Simulation summary

With TASK, we obtain for interstitial hydrogen near the interface between amorphous SiO2 and amorphous InGaZnO4 in model 2 (depth of 0.1 Å in amorphous InGaZnO4 from interface 1, 1 O neighbor(s) in charge state +1, 1 In and 1 Zn neighbor(s) in charge state -1) (remark: one site in one model; shallow levels aren't counted) a most stable defect charge state with the Fermi energy at the amorphous InGaZnO4 valence-band edge of 1 e and a stable charge state at the CBM of amorphous InGaZnO4 of -1 e. With TASK, we obtain for an O vacancy with added N near the interface of amorphous Al2O3 on amorphous InGaZnO4 (2.5 Å into the amorphous InGaZnO4 from interface 2) (remark: one site in one model; shallow levels aren't counted; includes a wider rearrangement of the stack) a most stable defect charge state with the Fermi energy at the amorphous InGaZnO4 valence-band edge of 3 e and a stable charge state at the CBM of amorphous InGaZnO4 of -1 e.